First-principles data

Crystal & Symmetry & Case & Method & Remark & Isotropic component of the ⁹¹Zr hyperfine tensor [MHz] \\
\hline
monoclinic ZrO2 & P21/c & interstitial O, charge +1, spin 1/2, about C1 symmetry, nucleus: Zr with 8 O at 2.07 to 2.59 Å, 2.59 Å from the atom with the most spin & DD-PBE0 on HSE06 geometries & this charge is never the stable one; the isotropic part is numerically unsure by about 3 MHz; the isotropic part lacks core polarization & 2.83 \\
ordered Hf$_{0.5}$Zr$_{0.5}$O$_2$ & Pc, no. 7 & V$_{\mathrm{Zr}}$ defect, polar orthorhombic phase, Hf and Zr in alternate (001) planes, charge -3, spin 1/2, about C1 symmetry, nucleus: Zr with 7 O at 2.03 to 2.28 Å, 3.2 Å from the atom with the most spin & DD-PBE0 on HSE06 geometries & this charge is never the stable one; the isotropic part is numerically unsure by about 3 MHz; the isotropic part lacks core polarization & 2.09 \\